crystal  symmetry  case  functional  remark  result
La8O8STe3  P4/mmm, tetragonal  -  DFT-PBEsol  -  heat of formation -3.10 eV atom⁻¹
Ti2CO2  I4/mmm, tetragonal  at a pressure of 6 GPa  PBE+D3(BJ)  -  cell volume per atom 11.4 Å3/atom
SnSiO4  P2  -1% uniaxial strain along [010]  DFT-r2SCAN  -  first-shell Si bond distance (max.) 1.645 Å; average strain perpendicular to the loading direction 0.198 %
trichromium silicide  Fm-3m, cubic  -  MS2  doubtful  electronic DOS in a window of about ±0.2 eV centered on the Fermi energy 0.406 states/eV per atom; average electron speed at the Fermi level 3.253 10⁵ m/s; DOS spin polarization near EF -94.49 %; maximum atom-resolved spin moment 1.642 Bohr magnetons
W4Mo3  C2/m  -  EAM (force field)  -  cell volume per atom 15.9 Å3/atom
titanium dioxide  P42/nmc, tetragonal  -  PET-OMat-S (machine-learned potential)  doubtful: the cell is unstable against strain in DFT  elastic modulus C11 226.9 GPa; elastic modulus C12 324.6 GPa; elastic modulus C13 61.91 GPa; elastic modulus C33 141.1 GPa; elastic modulus C44 -148.3 GPa
Pb3S2Se  I4/mmm, tetragonal  +2.4% (001) biaxial strain, out-of-plane dimension fixed  DFT-PBE  -  electron effective mass 0.16 m0
ordered Hf0.25Ti0.75N  Cmmm, orthorhombic  -  DFT-PBE  -  unit-cell edge length a 6.116 Å; lattice parameter b 8.667 Å; cell length c 3.071 Å; crystallographic density Dx 7.714 g/cc; average nearest-neighbor distance ⟨dNN⟩ 2.152 Å
ordered Sn0.125Ge0.875Se  Cm, monoclinic  +2.4% (001) biaxial strain, out-of-plane dimension fixed  r2SCAN+rVV10  -  calculated smallest direct gap 1.395 eV
ordered Sn0.125Si0.375Ge0.5  P-43m, cubic  +2% isotropic strain within the (001) plane  MACE-MPA-0 (machine-learned potential)  -  cell volume per atom 23.7 Å3/atom
BO2N  -  isolated sheet, uniaxially strained in-plane by +1%, normal to a shortest lattice vector  SevenNet-0 (machine-learned potential)  -  E(ε) − E(0) 0.583 meV atom⁻¹; uniaxial stress (tension positive) 1.067 N/m
Ca2Ni6P5  I4/mmm, tetragonal  [001] axis strained uniaxially by +3%  DFT-PBE  -  calculated electronic band gap 0.00 eV